DFT results

We ran PBE on AgCu<sub>2</sub>Pb (F-43m, No. 216) and found that its N(E) within ~0.2 eV of E<sub>F</sub> is 0.253 states/eV per atom and its average band velocity magnitude at E<sub>F</sub> is 10.06 10⁵ m/s.
When BAlPSb (R3m) (at 4 GPa) is calculated with PBE+D3(BJ), the N(E) within ~0.2 eV of E<sub>F</sub> is 0.307 states/eV per atom and the average band velocity magnitude at E<sub>F</sub> is 9.454 10⁵ m/s.
When TiW (Cmmm) is calculated with PBE, the N(E) within ~0.2 eV of E<sub>F</sub> is 1.402 states/eV per atom and the average band velocity magnitude at E<sub>F</sub> is 4.034 10⁵ m/s.
We ran PBE on Ta<sub>5</sub>CN<sub>4</sub> (R-3m, No. 166) (at 1.5 GPa) and found that its N(E) within ~0.2 eV of E<sub>F</sub> is 0.372 states/eV per atom.
When ordered Hf<sub>0.5</sub>Zr<sub>0.5</sub> (P-6m2, No. 187) (at 3 GPa) is calculated with PBEsol, the N(E) within ~0.2 eV of E<sub>F</sub> is 0.894 states/eV per atom and the average band velocity magnitude at E<sub>F</sub> is 3.046 10⁵ m/s.
When MoTiN2 (P4/mmm) (at 2.5 GPa) is calculated with r²SCAN, the N(E) within ~0.2 eV of E<sub>F</sub> is 0.556 states/eV per atom.
When MgTiCo6C2 (P4/mmm) (+1% uniaxial strain along [100]) is calculated with PBE (remark: doubtful: the average over energy may be far from the value at the Fermi level itself, and can even change the other way), the N(E) within ~0.2 eV of E<sub>F</sub> is 0.444 states/eV per atom.
We ran r²SCAN on ordered Hf<sub>0.5</sub>Ti<sub>0.5</sub>N (Pmmn, No. 59) (biaxial ε<sub>∥</sub> = -2%, (001) plane) and found that its N(E) within ~0.2 eV of E<sub>F</sub> is 0.344 states/eV per atom, its strain-induced change in total energy is 15.76 meV/atom and its average in-plane stress (σ<sub>xx</sub> + σ<sub>yy</sub>)/2 (tensile > 0) is -12.18 GPa.
We ran rev-vdW-DF2 on NbRuCoAg (Pmmm) and found that its N(E) within ~0.2 eV of E<sub>F</sub> is 0.697 states/eV per atom, its average band velocity magnitude at E<sub>F</sub> is 2.759 10⁵ m/s, its near-E<sub>F</sub> spin polarization is -62.33 % and its max. atomic spin moment m<sub>s</sub> is 0.748 μB.
We ran PBE on WRu<sub>2</sub>Co<sub>3</sub> (P3m1, No. 156) and found that its N(E) within ~0.2 eV of E<sub>F</sub> is 1.113 states/eV per atom, its near-E<sub>F</sub> spin polarization is -4.01 % and its max. atomic spin moment m<sub>s</sub> is 1.356 μB.
We ran revPBE on CsTiBr<sub>3</sub> (P6<sub>3</sub>/mmc, No. 194) and found that its N(E) within ~0.2 eV of E<sub>F</sub> is 0.793 states/eV per atom, its near-E<sub>F</sub> spin polarization is 80.65 % and its max. atomic spin moment m<sub>s</sub> is 1.400 μB.
When Li<sub>2</sub>PtC<sub>2</sub> (P-3m1, No. 164) (uniaxial [11-20] strain of +1%) is calculated with RPBE, the N(E) within ~0.2 eV of E<sub>F</sub> is 0.017 states/eV per atom.
We ran PBE on ordered In<sub>0.75</sub>Ga<sub>0.25</sub>Te (Cmmm, No. 65) and found that its N(E) within ~0.2 eV of E<sub>F</sub> is 0.429 states/eV per atom.
As measured, unstrained FeRh (CsCl type, Pm-3m) has an ordered moment of 3.2 μB (for Fe, ferromagnetic phase, neutron diffraction). When B2 FeRh (Pm-3m, No. 221) (ε<sub>biax</sub> = -4.5% in the (001) plane, all other strains zero) is calculated with PBEsol, the N(E) within ~0.2 eV of E<sub>F</sub> is 1.321 states/eV per atom, the average band velocity magnitude at E<sub>F</sub> is 3.003 10⁵ m/s, the near-E<sub>F</sub> spin polarization is -40.75 %, the max. atomic spin moment m<sub>s</sub> is 2.945 μB, the strain-induced change in total energy is 90.27 meV/atom and the average in-plane stress (σ<sub>xx</sub> + σ<sub>yy</sub>)/2 (tensile > 0) is -25.92 GPa.
We ran r²SCAN on Mg<sub>5</sub>In (R32, No. 155) and found that its N(E) within ~0.2 eV of E<sub>F</sub> is 0.382 states/eV per atom.
When SbTe<sub>3</sub> (R3m, No. 160) is calculated with PBE, the N(E) within ~0.2 eV of E<sub>F</sub> is 0.620 states/eV per atom and the average band velocity magnitude at E<sub>F</sub> is 7.817 10⁵ m/s.
When Cu2MgHfS4 (P-3m1) is calculated with PBE+rVV10L, the N(E) within ~0.2 eV of E<sub>F</sub> is 0.478 states/eV per atom.
When IrCo<sub>2</sub>Al (Immm, No. 71) (uniaxial [100] strain of -1%) is calculated with PBEsol (remark: doubtful: the average over energy may be far from the value at the Fermi level itself, and can even change the other way), the N(E) within ~0.2 eV of E<sub>F</sub> is 1.037 states/eV per atom.
When bcc Mo is calculated with WC, the N(E) within ~0.2 eV of E<sub>F</sub> is 0.621 states/eV per atom and the average band velocity magnitude at E<sub>F</sub> is 8.047 10⁵ m/s.
We ran LDA on ZrSiTe (P4/nmm, No. 129) and found that its N(E) within ~0.2 eV of E<sub>F</sub> is 0.254 states/eV per atom.
When PbLaAl<sub>2</sub>O<sub>6</sub> (R32, No. 155) is calculated with PBE, the N(E) within ~0.2 eV of E<sub>F</sub> is 0.248 states/eV per atom.
We ran PBEsol on tetragonal Mo<sub>2</sub>B and found that its N(E) within ~0.2 eV of E<sub>F</sub> is 0.695 states/eV per atom.
When Sc<sub>2</sub>Hf<sub>2</sub>Al<sub>3</sub> (P6/mmm, No. 191) is calculated with PBE, the N(E) within ~0.2 eV of E<sub>F</sub> is 0.817 states/eV per atom.
We ran PBEsol on AgAuAl (R3m, No. 160) (fixed AgCuAl cell) and found that its N(E) within ~0.2 eV of E<sub>F</sub> is 0.252 states/eV per atom and its average band velocity magnitude at E<sub>F</sub> is 9.704 10⁵ m/s.